DFT results

Calculations on Ni(CH$_2$CHCH$_2$)$_2$* dissociation to Ni(CH$_2$CHCH$_2$)* and CH$_2$CHCH$_2$* on the mixed Ni/Si termination of NiSi(010) (b < a < c setting) with optB88-vdW//rev-vdW-DF2 (remark: this method puts whole depositions too far uphill) yield a reaction energy with each species adsorbed separately of -1.04 eV. With r2SCAN, we obtain for an O atom (bonded to 1 In and 3 Zn; 3.18 Å from the defect) at an O vacancy (charge 0; the missing O was bonded to 2 In and 1 Zn; nearest metals Zn at 1.7 Å, In at 2.1 Å, In at 2.5 Å, Zn at 2.7 Å and In at 3.0 Å) in indium zinc oxide (amorphous, 5 In per 1 Zn) (remark: not checked against measurements; a learned potential made the glass; it may ionize in a larger cell; with the core hole its sign may differ) an initial-state contribution to the O 1s binding energy shift from the average over O atoms in the defect-free film of 0.37 eV and an O 1s binding energy shift without final-state effects, relative to the same atom in the absence of the defect of 0.13 eV. With DD-r2SCAN, we obtain for Al on Zn's site next to interstitial O in InGaZnO4 (P2/m) (with its cations ordered, net spin 1 μB at charge 0 and 0 μB at charge -1) (remark: one charge is never the lowest (negative U); such values missed their lab check) a vertical defect-to-conduction-band transition energy, initial charge -1 of 3.12 eV and an E$_{em}$ for hole capture at q = -1 (vertical, if radiative) of 0.97 eV. Calculations on an O atom (bonded to 1 In and 2 Ga; 3.34 Å from the defect) at interstitial H (charge -1; as a hydroxyl; nearest metals Ga at 2.5 Å, In at 2.7 Å, In at 2.8 Å, In at 3.2 Å and Ga at 3.2 Å) in amorphous oxide with a metal composition of In:Ga:Zn = 1:4:1 with LAK on r2SCAN geometries (remark: such values missed their lab check; a learned potential made the glass; metals trap two of the electrons, and in HSE06 such forms are almost never as stable as charge +1; the sign means little, as η is near 1) yield a ¹⁷O quadrupole coupling constant (C_Q) of 4.70 MHz. With r2SCAN+rVV10, we obtain for the reaction O-H* + SiH2(NEt2)2 → O-SiH2(NEt2)* + HNEt2 (first ligand exchange) on hydroxylated anatase TiO2(001), with 4.7 terminal OH per nm² (1.28 nm² cell) a ZPE(separated products) − ZPE(separated reactants) of 0.03 eV. Calculations on the $\mathrm{H_{i}}$-$\mathrm{H_{i}}$ associate in θ-aluminum oxide (charge -1, spin 1/2, about C1 symmetry, nucleus: Al with 4 O at 1.76 to 1.83 Å and 1 H at 2.00 Å, 2.0 Å from the atom with the most spin) with HSE06 (remark: this charge is never the stable one; the isotropic part lacks core polarization) yield an aluminum-27 A-tensor principal value closest to zero of 3.18 MHz, an aluminum-27 A-tensor principal value ranked second by magnitude of 3.32 MHz and a principal ²⁷Al hyperfine coupling of largest magnitude of 26.2 MHz. With r2SCAN, we obtain for the substitutional-interstitial Si-C pair (Si on the Mo site) in molybdenum (Im$\bar{3}$m, no. 229) (108-site supercell, 1.82 Å apart, sharing no host neighbours, C beside 5 Mo) (remark: not checked against measurements; the interaction reaches far, so further shells and periodic images may matter) a binding energy (positive for attraction) of 0.668 eV. Calculations on the $\mathrm{S_{C}}$-$\mathrm{V_{C}}$ associate in carbon (Fd$\bar{3}$m, no. 227) (charge -1, spin 1/2, about D3d symmetry, nucleus: C with 4 C at 1.52 to 1.55 Å, 2.67 Å from the atom with the most spin, mean of 12 alike) with HSE06 yield a ¹³C Fermi contact term a of -4.20 MHz, an axial component b of the carbon-13 hyperfine tensor (A∥ = a + 2b) of 0.34 MHz, a net unpaired spin inside the atomic Voronoi polyhedron of -0.001 electrons, a s-orbital spin population in the atom's PAW sphere of -0.001 electrons and a net p-electron spin within the atom's projector augmented-wave sphere of -0.002 electrons. With r2SCAN+rVV10, we obtain for the reaction Y* + 3 F* + PMe3(g) → Y vacancy + YF3(PMe3)(g) at a top Y atom (originally bonded to 3 O and 3 F) on fluorinated bixbyite Y$_2$O$_3$(111) with 3.1 F/nm² (1.94 nm² cell) (remark: not checked against measurements) a ΔE$_{rxn}$ per atom removed (overall reaction) of 7.49 eV. With B2GP-PLYP-D3(BJ)//ωB97X-D3(BJ), we obtain for gaseous Sc(OH)(OEt)2 (name: diethoxo(hydroxo)scandium) (remark: not checked against measurements) a first vertical ionization energy of 9.71 eV, an IP_ad of 8.94 eV, an EA (adiabatic) of 0.22 eV and a negative-ion vertical detachment energy of 0.54 eV. Calculations on cobalt interstitial in amorphous Hf$_2$Si$_2$O$_5$N$_2$ (charge 0, mean over cells' lowest sites) with r2SCAN (remark: a learned potential made the glass) yield an electrons lost by Co according to Bader charge analysis of 0.25 e and a net magnetic moment (spin) of 1 μB. Calculations on CdS:Al (wurtzite, P63mc) with Al_Cd on 6.25% of the Cd sublattice, 1.2×10²¹ cm⁻³ (periodic array of neutral dopants, at the undoped r2SCAN+rVV10 lattice, no spin-orbit coupling) with TASK on r2SCAN geometries (remark: the same calculation in HSE06 missed its lab check) yield a calculated dopant-induced band-gap change ΔE$_g$ between host-derived band edges of -0.132 eV. Calculations on the $\mathrm{B_{Ga}}$-$\mathrm{V_{Ga}}$ associate in gallium nitride (in its lowest form at each charge) with r2SCAN (remark: not checked against measurements) yield a defect relaxation volume in charge state -2 at E$_F$ = E$_{VBM}$ of -10.0 Å³, a charge-state -2 relaxation volume, Fermi level pinned to the conduction band edge of -21.4 Å³, a biaxial strain coefficient of the formation energy ((001) plane, tensile strain positive) in charge state -2, Fermi energy at the valence-band maximum of 223 meV/%, a strain sensitivity of the defect formation energy under [100] uniaxial tensile stress, signed minimum over orientations (q = -2, Fermi level at VBM) of 42 meV/% and a max ∂E$_{form}$/∂ε for [100] uniaxial stress, tension positive, maximum taken over orientations, charge state q = -2, ε$_F$ = VBM of 99 meV/%. With r2SCAN, we obtain for (0001) cleavage through a layer of substitutional Ta on Ru sites in ruthenium (P6$_3$/mmc, no. 194) (15.79 Ta per nm² or 1 per primitive cell of the plane, neutral cell, cut between atomic planes 2.13 Å apart, with Ta on the relaxed surface after cleaving) (remark: may be of another magnetic state) a work function (of the face with Ta) of 5.4 eV. With r2SCAN, we obtain for the point defect $\mathrm{Cl_{i}}$ in ordered Ga$_{0.75}$Al$_{0.25}$P (P$\bar{4}$3m, no. 215) (an ordered alloy) a nearest-neighbor Cl-P distance (charge state +1) of 2.10 Å and a nearest-neighbor Cl-Al distance (charge state -1) of 2.23 Å. Calculations on C on B's site next to C on B's site in BN (F-43m) (charge 0, C2v symmetry) with RPBE at r2SCAN's lattice yield an average C–N distance over 3 neighbors for the second of the defect's two C atoms of 1.475 Å and a mean C–N distance (one C of the defect pair to 3 N neighbours) of 1.475 Å. Calculations on cobalt interstitial in amorphous Si$_4$O$_5$N$_2$ (charge +3, mean over cells' lowest sites) with r2SCAN (remark: this method missed its lab check; a learned potential made the glass; charge or spin leaves the guest in some cells) yield a shortest interatomic distance from Co of 1.83 Å. With HSE06 on r2SCAN+rVV10 geometries, we obtain for wz-GaN:Ca,Hf with 8.33% Ca and 8.33% Hf as percentages of all cation sites ((0001) film at -2% biaxial strain, one quasi-random Ga40Ca4Hf4N48 cell, uniform polarization reversal through the layered hexagonal structure) (remark: not checked against measurements) a transition-state energy for polarization switching, relative to the initial polar state of 542.7 meV per formula unit. With DD-r2SCAN, we obtain for the $\mathrm{B_{C}}$-$\mathrm{Mg_{Si}}$ associate in 4H-silicon carbide (in its lowest form at each charge) (remark: the pair may not be bound; not checked against measurements) a defect relaxation volume in charge state -3 at E$_F$ = E$_{VBM}$ of 13.4 Å³, a charge-state -3 relaxation volume, Fermi level pinned to the conduction band edge of 11.9 Å³, a biaxial strain coefficient of the formation energy ((001) plane, tensile strain positive) in charge state -3, Fermi energy at the valence-band maximum of -318 meV/% and a first derivative of the defect formation energy with respect to tensile strain, [100] uniaxial stress, q = -3, Fermi level pinned at the top of the valence band of -127 meV/%. Calculations on an ordered monolayer of the phosphonic acid C12H27O3P (R-PO(OH)2 → RPO3H* + ½ H2, R = dodecyl) on bare Rh(111) (4.6 molecules per nm², 2 per cell) with r2SCAN+rVV10 on rev-vdW-DF2 geometries (remark: this kind of calculation missed its lab check; such changes were mostly too negative) yield a WF shift vs. uncoated substrate of -1.45 eV. With HISS + transition-state theory with a kT/h prefactor, we obtain for an O vacancy near the interface of amorphous Al2O3 on ZnO(11-20) (5.3 Å into the amorphous Al2O3 from interface 1, total charge 0, reaction: the O vacancy + H2 → 2 H on its cations) (remark: one path at one site in one model; not checked against measurements) a log10(k$_f$/s⁻¹) with zero-point energy correction at 125 °C of 3.4, a log10(k$_f$/s⁻¹) with zero-point energy correction at 400 °C of 7.5, a decadic logarithm of the ZPVE-corrected rate constant of the reverse reaction in s⁻¹ at 125 °C of -11.8 and a decadic logarithm of the ZPVE-corrected rate constant of the reverse reaction in s⁻¹ at 400 °C of -1.5. Calculations on a C atom (in CO; bonded to O, and to 3 Ir of the surface) of the adsorbed product of the step CCTBA → CO* + C11H10Co2O5* (CCTBA dissociates at its Co-C bond) on clean Ir(111) surface (coverage 0.98 per nm²) with PBEsol ΔSCF on r2SCAN+rVV10 geometries (remark: its lab check passed, but had no case like this; the product may have lower forms) yield a C 1s BE (vs. E$_F$, one-point calibration to experiment) of 285.60 eV. With HSE06, we obtain for the point defect $\mathrm{Zr_{La}}$ in hexagonal lanthana (P$\bar{3}$m1, no. 164) (charge 0, spin 1/2, about Cs symmetry, nucleus: Zr with 5 O at 2.06 to 2.17 Å, part of the defect and with the most spin) (remark: hardly checked against measurements for such a metal; this charge is never the stable one; much of the isotropic part may be the PAW potential's error; the isotropic part is numerically unsure by about 3 MHz; the orbital term is left out, and may be large; the isotropic part lacks core polarization) an A(⁹¹Zr) principal value (smallest in magnitude) of -38.7 MHz, a ⁹¹Zr hyperfine interaction tensor eigenvalue of second-largest magnitude of -40.4 MHz and a ⁹¹Zr hyperfine interaction tensor eigenvalue of greatest magnitude of -60.4 MHz. With optB86b-vdW on r2SCAN geometries, we obtain for vacancy-assisted Nb migration in ruthenium aluminide (Pm$\bar{3}$m, no. 221) (starting from Nb on Ru's site and a vacancy of Ru, whose lowest pair has Nb moved to Al's site, rich limits set by the pure elements or spontaneous vacancies, ignoring other compounds) (remark: the same calculation in r2SCAN missed its lab check; an upper bound; diffusion in real samples may be far faster) a Q with thermal equilibrium vacancies (Ru-rich limit) of 3.83 eV and a Q with thermal equilibrium vacancies (Al-rich limit) of 2.58 eV.